r²SCAN+rVV10 run on SrRuB (#129) finished: average partial charge on strontium by Bader partitioning = 1.07 e, average partial charge on ruthenium by Bader partitioning = -0.48 e, average partial charge on boron by Bader partitioning = -0.39 e
r²SCAN+U run on Ca2LaMn4AmO12 (#6) finished: worst-axis resistivity scaling figure of merit ρ0 × λ = 43.7 ×10⁻¹⁶ Ω m², spin polarisation of the current = 100 %
DFT-r2SCAN run on Rb2NaGdF6 (Fm-3m) finished: formation energy relative to the convex hull = 23 meV/atom, cohesive energy = 4.71 eV atom⁻¹, calculated density = 4.37 g/cm^3
DFT-r2SCAN run on Y5Ag4Ga (P4/mmm) finished: elastic constant C11 = 105 GPa, elastic constant C12 = 54.4 GPa, elastic constant C13 = 55.8 GPa, elastic constant C33 = 107 GPa, elastic constant C44 = 37.0 GPa, elastic constant C66 = 37.6 GPa
DFT-r2SCAN run on SrPt4Zn8 (#139) finished: interband ε2 at 0.5 eV = 109, interband ε2 at 0.75 eV = 50, interband ε2 at 1 eV = 30, interband ε2 at 1.25 eV = 18, interband ε2 at 1.5 eV = 16, interband ε2 at 2 eV = 7.9
DFT-r2SCAN run on NaI3O8 (#81) finished: modulus of elasticity in shear = 11.7 GPa, modulus of elasticity = 29.2 GPa, Poisson ratio = 0.24, calculated density = 4.61 g/cm^3, K = 19.0 GPa, universal anisotropy index A^U = 0.46
DFT-r2SCAN run on Ca2Zn4GaSi3 (#115) finished: n(Si 3p) per atom summed over filled states = 3.9, centre of gravity of the occupied Si 3p states with respect to the Fermi energy = -3.19 eV
DFT-r2SCAN run on Zr6SnN (#148) finished: average partial charge on zirconium by Bader partitioning = 0.61 e, average partial charge on tin by Bader partitioning = -1.62 e, average partial charge on nitrogen by Bader partitioning = -2.04 e
DFT-r2SCAN run on Y2Rh3IrGe4 (P-4m2) finished: reflectivity for light of wavelength 450 nm = 44 %, reflectivity for light of wavelength 550 nm = 47 %, reflectivity for light of wavelength 633 nm = 52 %, reflectivity for light of wavelength 650 nm = 53 %
DFT-r2SCAN run on SrZn2Ga6 (P4/mmm) finished: n(Zn 3d) per atom summed over filled states = 10, centre of gravity of the occupied Zn 3d states with respect to the Fermi energy = -7.74 eV, n(Ga 4s) per atom summed over filled states = 1.3, centre of gravity of the occupied Ga 4s states with respect to the Fermi energy = -5.67 eV, n(Ga 4p) per atom summed over filled states = 2.2, centre of gravity of the occupied Ga 4p states with respect to the Fermi energy = -3.92 eV
DFT-r2SCAN run on V6Fe5Ru (#71) finished: principal EFG component Vzz at the Ru site = 0.53 ×10²¹ V/m², EFG asymmetry (Ru) = 0.19, magnitude of the Ru quadrupole coupling constant = 5.91 MHz, highest pure quadrupole resonance frequency of ruthenium = 1.76 MHz
DFT-r2SCAN run on Pd8Cu2Te (#12) finished: Pd-4d N(EF) per eV per Pd atom = 0.49, Cu-3d N(EF) per eV per Cu atom = 0.19, Te-5s N(EF) per eV per Te atom = 0.10, Te-5p N(EF) per eV per Te atom = 0.45